With DFT-HSE06, we obtain for a Va_O-Lu_Hf pair in monoclinic HfO2 in P21/c, no. 14 (3-fold Hf-coordinated O site, mean distance 2.08 Å, total magnetic moment 0 μB for q = +1 and 1 μB for q = 0, metastable configuration for q = 0) (remark: from an extrapolated curve; such barriers missed their lab check, and real ones can be far lower) a classical electron trapping barrier from configuration-coordinate potential energy curves, defect charge +1 before capture of 0.04 eV.

Calculations on the reaction O-SiH(NMe2)(OH)* + H2O → O-SiH(OH)2* + HNMe2 (co-reactant's ligand exchange; following O-H* + SiH(NMe2)3 → O-SiH(NMe2)2* + HNMe2 and then O-SiH(NMe2)2* + H2O → O-SiH(NMe2)(OH)* + HNMe2; the grafted Si is bonded to one O of the surface) on α-cristobalite SiO2(101) with 4.9 single silanols per nm² (1.63 nm² cell) with r²SCAN+rVV10 yield a position of the slab's highest filled level on the vacuum scale following the reaction and release of any volatile product of -8.24 eV, an energy of the slab's lowest unoccupied state relative to the vacuum level after reaction and removal of any gas-phase product of -1.60 eV and a Δμz per cell (z outward, surface after the step minus surface before, any gaseous product removed) of -0.33 e Å.